[binary-encounter-Bethe (BEB) theory on Hartree-Fock orbitals with an ωB97M-V threshold] gaseous Re(O)Me, name: methyloxorhenium (remark: not checked against measurements; Hartree-Fock's electronic state may differ from DFT's): total electron-impact ionization cross section at 70 eV = 9.29 Å², total electron-impact ionization cross section at 100 eV = 9.13 Å², total electron-impact ionization cross section at 200 eV = 7.41 Å², total electron-impact ionization cross section at 500 eV = 4.45 Å², total electron-impact ionization cross section at 1000 eV = 2.72 Å²
[rev-vdW-DF2] (101)-oriented alpha-cristobalite SiO2 with 4.9 Q3 Si-OH surface sites per nm², band of the rock of CH3 bonded to N (the 2nd highest in wavenumber of 4 such; one mode per cell) at the reacting site after the step O-H* + SiMe2(NMe2)2 → O-SiMe2(NMe2)* + HNMe2, in-plane cell area of 1.6 nm² (remark: such values missed their lab check in r2SCAN+rVV10; the product may have lower forms): ω_harm = 1150 cm⁻¹
[r²SCAN] a-In–Ga–Zn–O with cation ratio In:Ga:Zn = 1:3:6, Ga atom (neighbours O at 1.82, 1.82, 1.86 and 1.90 Å; nearest metal Zn at 2.93 Å; 6.77 Å from the defect) at an O vacancy holding one H (charge 0; as H on metal; the missing O was bonded to 2 In, 1 Ga and 1 Zn; nearest metals In at 1.9 Å, Zn at 2.0 Å, Ga at 2.6 Å, In at 2.6 Å and Zn at 3.0 Å) (remark: not checked against measurements; a learned potential made the glass; this method's Ga and In couplings were 30 to 70% too small in two measured radicals; the isotropic part lacks core polarization; this form is never the stable one in HSE06): isotropic ⁶⁹Ga hyperfine interaction A_iso = 41.4 MHz, ⁶⁹Ga principal hyperfine coupling (smallest in magnitude) = 40.2 MHz, ⁶⁹Ga hyperfine principal value (intermediate in magnitude) = 40.2 MHz, largest-magnitude principal component of the gallium-69 hyperfine interaction = 43.7 MHz
[r2SCAN + harmonic transition-state theory] Si dangling bond (O_3≡Si•) near the nitrided SiO2/Si(001) interface, 5.8 Å into the amorphous SiO2 from interface 1, total charge 0, reaction: Si-H → bare Si + H on a nearby anion (remark: one path at one site in one model; only H's modes are counted; no tunnelling; the same calculation in HSE06 missed its lab check): hydrogen/deuterium rate ratio of the forward reaction at 125 °C = 2.3, hydrogen/deuterium rate ratio of the forward reaction at 400 °C = 1.8, reverse H/D kinetic isotope effect at 125 °C = 4.1, reverse H/D kinetic isotope effect at 400 °C = 2.5
[r²SCAN] MoNi3 in Pmmn, with the a axis shorter than b (remark: not checked against measurements): ballistic-limit conductance per cross-sectional area, current crossing the (001) plane = 0.393 ×10¹⁵ S/m², ballistic-limit conductance per cross-sectional area, current crossing the (100) plane = 0.473 ×10¹⁵ S/m², ballistic-limit conductance per cross-sectional area, current crossing the (010) plane = 1.19 ×10¹⁵ S/m², ballistic-limit conductance per cross-sectional area, current crossing the (110) plane = 0.824 ×10¹⁵ S/m², ballistic-limit conductance per cross-sectional area, current crossing the (101) plane = 0.461 ×10¹⁵ S/m², ballistic-limit conductance per cross-sectional area, current crossing the (011) plane = 0.825 ×10¹⁵ S/m²
[r²SCAN] P at the Σ7 (0001) twist GB in hcp Ru, 1 solute atom per 1.33 nm² (remark: this method missed its lab check): impurity segregation energy from substitutional solution in bulk ruthenium, energetically most favourable site (negative if bound) = -1.13 eV
[harmonic transition-state theory on RPBE//rev-vdW-DF2] Mo(CO)4(a) → Mo(CO)3(a) + CO(a) at the Si-terminated MoSi2(112) surface, tetragonal polymorph: lg(k_fwd/s⁻¹) at 200 °C = 5.5, lg(k_fwd/s⁻¹) at 300 °C = 7.0, lg(k_fwd/s⁻¹) at 400 °C = 8.0, log10(k_rev/s⁻¹) at 300 °C, per site at unit coverages = 1.6
[r2SCAN+rVV10//rev-vdW-DF2] reaction AlH(N(CH3)2)* → Al(N(CH3)2)* + H* on Al-terminated Al3Ta(110) (remark: the same calculation in rev-vdW-DF2 missed its lab check; the top lies below the separated reactants or products): activation barrier relative to the adsorbed reactant = 0.83 eV
[RPBE//r2SCAN+rVV10] F-terminated wurtzite ZnO(10-10) with 11.9 F/nm², reaction Zn* + N2H4(g) → Zn(N2H4)* at a top Zn atom (originally bonded to 4 F and 1 O), surface area of 1.34 nm² per cell (remark: not checked against measurements; the surface is metastable, as it has a lower form): ligand uptake energy (negative = exothermic) = -0.44 eV
[DFT-LDA] polar Pca2₁ phase of Hf0.5Zr0.5O2 with 6.25 cat.% Ce, (111) film, +3% biaxial strain, Hf15Zr15Ce2O64 SQS cell, single domain, axis 1 = long axis, axis 3 ∥ P (fluorite reference) (remark: not checked against measurements): piezoelectric constant e33 = -1.69 C m⁻², piezoelectric constant e31 = -2.33 C m⁻², piezoelectric constant e32 = -1.97 C m⁻², piezoelectric constant e15 = -0.30 C m⁻², piezoelectric constant e24 = 0.86 C m⁻²
[transition-state theory on optB88-vdW//r2SCAN+rVV10] clean TiN(100) surface, reaction butanal → C4H7O* + H* (by C-H scission, with the H going to the surface's N), surface cell area 1.16 nm², p = 10 Pa (remark: r2SCAN+rVV10 missed its lab check on sticking probabilities; the path was followed in a higher electronic state; with estimated vibrations): log10 of the surface reaction rate constant relative to the adsorbed state, k in s⁻¹, T = 250 °C = 3.2
[r²SCAN] a Si dangling bond (backed by three O) near the interface of SiO2 on the polar faces of 4H-SiC, 4.6 Å into the amorphous SiO2 from interface 1, the Si face, (0001), of 4H-SiC against SiO2, total charge 0, reaction: Si• + H2O → Si-OH + H (remark: one path at one site in one model; a higher saddle may be missing; more than one step, with one saddle converged; only H's modes are counted, with one too many at the saddle; not checked against measurements): ZPE correction to the forward barrier (H) = -0.006 eV, zero-point energy correction to the forward activation energy, with deuterium = -0.004 eV, zero-point energy correction to the reverse barrier for hydrogen = 0.271 eV, ΔZPE of the reverse barrier with deuterium = 0.191 eV, zero-point energy of the products minus that of the reactants, with hydrogen = -0.277 eV, ZPE correction to the reaction energy (D) = -0.196 eV
[a collision-limit estimate on PBE0-D3(BJ)] gas-phase reaction Ga(SiH3)Cl2 → GaCl2 + SiH3 (remark: not checked against measurements): log10(k∞,max/s⁻¹) at 200 °C = -13.3, log10(k∞,max/s⁻¹) at 300 °C = -7.9, log10(k∞,max/s⁻¹) at 400 °C = -4.2
[r2SCAN+rVV10] amorphous AlF3, top Al atom (originally bonded to 5 F) carrying 2 PMe3, 1.39 nm² cell (remark: a state may be metastable; one site of one small amorphous model): Bader charge of the Al atom = 2.55 e, total Bader charge of the ligands = 0.24 e, outward shift of the Al atom = 0.13 angstrom, shortest bond length between the Al atom and the surface = 1.78 angstrom, remaining back-bond count of the Al atom to the surface = 4
[HSE06 (relaxed in HSE06) + transition-state theory with r2SCAN prefactors] interstitial H in amorphous Ga-Zn oxide (Ga:Zn = 1:1), 162-atom sample no. 3 (remark: a learned potential made the glass; the activation energy is too high, to judge by measurements; the highest saddle's energy is only estimated): log10 of the effective defect diffusivity in cm²/s at 100 °C, Fermi level at the conduction band minimum, including trapping at charge -1 = -19.3, log10 of the effective defect diffusivity in cm²/s at 200 °C, Fermi level at the conduction band minimum, including trapping at charge -1 = -15.3, log10 of the effective defect diffusivity in cm²/s at 300 °C, Fermi level at the conduction band minimum, including trapping at charge -1 = -12.7, log10 of the effective defect diffusivity in cm²/s at 400 °C, Fermi level at the conduction band minimum, including trapping at charge -1 = -10.9
[r2SCAN+rVV10] otherwise H-covered Si(111), reaction Br* + H* → HBr(g) (recombinative desorption) at two neighbouring top atoms (Si-Br and Ge-H), 1.15 nm² cell (remark: not checked against measurements; a state with two lone dangling bonds may have a lower, spin-polarized form): net reaction energy to the desorbed, separated products = 3.01 eV, ΔE_rxn (adsorbed products, before desorption) = 2.65 eV, desorption energy E_des (gaseous product) = 0.36 eV
[HISS] hydrogen substituting for oxygen (H_O) in amorphous InGaZnO4 generated with a cooling rate of 3 K/ps, mean across sites, EF at CBM, reservoirs ½O2 and ½H2 (remark: a learned potential made the glass; not checked against measurements; some of its traps are shallow in r2SCAN, and may ionise in a larger cell): E_form, charge state -1 = 4.64 eV
[r²SCAN] tetragonal strontium titanium trioxide in I4/mcm, tetragonal, oxygen–strontium divacancy (V_O–V_Sr), charge 0, on the O site with 2 Ti at 1.96 Å and 4 Sr at 2.67 to 2.85 Å (remark: such values missed their lab check): O 1s binding-energy shift from the defect-free crystal in the initial-state approximation (average of 2 atoms 2.4 Å from the defect center) = 0.17 eV, O 1s binding-energy shift from the defect-free crystal in the initial-state approximation (average of 2 atoms 2.5 Å from the defect center) = 0.18 eV, initial-state O 1s BE shift vs. pristine bulk (one atom, 3.2 Å from defect center) = 0.16 eV, initial-state O 1s BE shift vs. pristine bulk (one atom, 3.4 Å from defect center) = 0.02 eV, initial-state O 1s core-level binding energy shift relative to the pristine crystal, averaged over 2 atoms at 3.5 Å from the defect center (lower value of 2 inequivalent site types at that distance) = 0.04 eV, initial-state ΔEB(O 1s) w.r.t. perfect crystal (one atom at r = 3.5 Å from defect center, higher-valued of 2 site types at this r) = 0.08 eV
[HSE] an interstitial O2 molecule in amorphous In-Ga-Zn oxide (In:Ga:Zn = 4:2:3), at a site beside a void where it rests at charge -1 as a superoxide ion, with O bonded to Zn at 2.10 Å, Zn at 2.17 Å, and O bonded to Zn at 2.05 Å, Zn at 2.48 Å, Fermi level at the conduction band minimum, against O2 gas (remark: a learned potential made the glass; not checked against measurements, and a related check on crystals missed; without dispersion; one site in one model): E_form, charge state -2 = 0.48 eV
[RPBE on PBEsol geometries] wolfram in Im-3m, cubic, substitutional Ni (W site) at the 1/2⟨111⟩ dislocation of screw character, b = 1/2⟨111⟩, line direction ⟨111⟩, defect spacing of 8.2 Å along the line (remark: the same calculation in r2SCAN missed its lab check): binding energy to the dislocation (positive = attractive) = 0.99 eV
[rev-vdW-DF2] *CH3CH(CH2)NC(CH3)N → *CH3C(N)NCH(CH2)CH2 + *H on the Al/Co-terminated CoAl(110) facet (remark: this method missed its lab check): activation barrier relative to the adsorbed reactant = 1.05 eV
[PBE0-D3(BJ)//ωB97X-D3(BJ)] gas-phase dissociation YCl2(OMe) → YCl(OMe) + Cl (remark: not checked against measurements): BDE at 0 K = 5.21 eV
[HSE06-D3(BJ)//r2SCAN+rVV10] adsorbate-free anatase TiO2(101), reaction SiMe3(NMe2) → SiMe3* + NMe2* (dissociative adsorption), A = 1.16 nm² per surface cell (remark: not checked against measurements): ΔE_ads before reaction (negative if bound) = -1.38 eV, energy of the product relative to the separated reactants = -1.44 eV
[one-shot HSE06 on r2SCAN+rVV10 orbitals and geometries] free-standing HfO2 slab (parent phase: polar orthorhombic Pca21, orientation: (010), cation layers: 6), polar axis: c, surface substitution: one O by 2 F, substitutions per face: 1, cell area: 26 Å² (remark: not checked against measurements; the k-mesh can miss a band edge): VBM depth below the mean vacuum level of the two faces = 9.80 eV, Eea averaged over the two sides = 3.62 eV, calculated band gap (counting any surface states) = 6.18 eV
[harmonic transition-state theory on r2SCAN+rVV10//rev-vdW-DF2] decomposition of surface-bound Ru(CO)3 to Ru(CO)2* and CO* on Ru/Si-terminated CsCl-type RuSi (110) (remark: the same calculation in rev-vdW-DF2 missed its lab check on barriers): lg(k_fwd/s⁻¹) at 200 °C = 5.7, lg(k_fwd/s⁻¹) at 300 °C = 6.9, lg(k_fwd/s⁻¹) at 400 °C = 7.8, log10(k_rev/s⁻¹) at 300 °C, per site at unit coverages = 4.5
[transition-state theory on r2SCAN+rVV10] bare (110) face of molybdenum, reaction C4H9S* + H2O → BuSH + OH* at a full inhibitor layer of butanethiol (bound by BuSH → C4H9S* + ½ H2; 5.9 per nm²), surface cell area 1.54 nm², p = 10 Pa (remark: this method missed its lab check on layers' densities and losses): −kB d ln k_des/d(1/T) of the gaseous product at 250 °C = 1.28 eV, lg(A/s⁻¹), desorption of the gaseous product, T = 250 °C = 19.4, 250 °C desorption rate constant of the gaseous product, as log10(k/s⁻¹) = 7.1
[scalar-relativistic ωB97M-V] an isolated pair of neutral B and Rh atoms, lowest electronic state found, relative to the separate atoms (remark: not checked against measurements): interaction energy at a separation of 0.9 Å = 49.03 eV, interaction energy at a separation of 1 Å = 25.41 eV, interaction energy at a separation of 1.1 Å = 11.78 eV, interaction energy at a separation of 1.2 Å = 3.845 eV, interaction energy at a separation of 1.3 Å = -0.766 eV, interaction energy at a separation of 1.4 Å = -3.373 eV
[transition-state theory with Eckart tunneling on ωB97M-V//ωB97X-D3(BJ)] O-atom transfer VOCl3(g) + CO(g) → VCl3(g) + CO2(g) (remark: this method missed its lab check on rates; spin-contaminated; part of the path wasn't followed, so the barrier may be higher; needs a change of spin, so may be far slower): log10 of the high-pressure-limit rate constant (cm³ molecule⁻¹ s⁻¹) for the singlet pathway at 100 °C = -33.7, log10 of the high-pressure-limit rate constant (cm³ molecule⁻¹ s⁻¹) for the singlet pathway at 200 °C = -29.3, log10 of the high-pressure-limit rate constant (cm³ molecule⁻¹ s⁻¹) for the singlet pathway at 300 °C = -26.3, log10 of the high-pressure-limit rate constant (cm³ molecule⁻¹ s⁻¹) for the singlet pathway at 400 °C = -24.2
[r²SCAN] wurtzite Zn0.67Mg0.33O:Sn with 2.08% cation-site substitution and 2.08% of cation sites vacant for charge compensation, fully relaxed, single Zn30Mg16SnO48 SQS, single domain (remark: not checked against measurements; linear only in small strains): elastic stiffness coefficient c11 (Voigt notation) = 196 GPa, elastic stiffness coefficient c12 (Voigt notation) = 115 GPa, elastic stiffness coefficient c13 (Voigt notation) = 98 GPa, elastic stiffness coefficient c33 (Voigt notation) = 138 GPa, elastic stiffness coefficient c44 (Voigt notation) = 43 GPa
[PW6B95-D3(BJ)//ωB97X-D3(BJ) (ωB97X-V for some structures)] gas-phase ligand-exchange intermediate (reactants WOF4 + AlH3, products WH(O)F3 + AlH2F), singlet state, old and new bonds both present (remark: not checked against measurements): H − H(separated reactants) at 298 K = -129.5 kJ/mol
[r2SCAN ΔSCF on HSE06 geometries] HfO2 with an interfacial layer of SiO2 on Si0.5Ge0.5(001) strained to match silicon, Si atom (bonded to 3 Si at 2.33 to 2.39 Å and 1 Ge at 2.40 Å; 1.7 Å into the Si0.5Ge0.5 from the Si0.5Ge0.5/SiO2 interface at the channel's lower face) in a stack (remark: atoms' shifts narrowly missed their lab check; one small model of the interface; the alloy is an ordered stand-in; the frozen core made Si's shifts 12% too large in test molecules): ΔBE(Si 2p) vs. the Si0.5Ge0.5 interior mean = -0.13 eV
[HSE] tetragonal HfO2:Ce (P42/nmc, Ce at 18.8% of cations), zero external stress, random alloy modelled by one Hf26Ce6O64 SQS (remark: not checked against measurements; the tetragonal cell is distorted, and is tetragonal only on average): calculated band gap (counting any defect levels) = 3.92 eV